Crystal & Space group & Method & Result \\
\hline
Sr4CoNbO8 & Cmmm, #65 & r²SCAN+U & electron density-of-states effective mass 1.9 m_e; 300 K effective density of conduction-band states N_C 6.7e+19 per cm³; ΔE to next CB 0.47 eV; effective mass of holes 1.9 m_e; density-of-states mass m_d* for holes 3.2 m_e; hole effective density of states (Nv) at 300 K 1.4e+20 per cm³ \\
C13H13N3O5 & P-1, #2 & r²SCAN+rVV10 & effective mass of electrons (15° from the normal to the a–c plane) 23 m_e \\
KSm(SO4)2 & P-1, #2 & r²SCAN shifted to the HSE06 gap & refractive index at 589 nm in a direction 22° from the b axis 1.64; refractive index at 589 nm in a direction 43° from the a axis 1.65; refractive index n for 589 nm light polarised at 46° to the c axis 1.66 \\
Cs2SrMnBr6 & P-3m1, #164 & r²SCAN+U+rVV10 & max. NQR freq. (Br) 35.7 MHz \\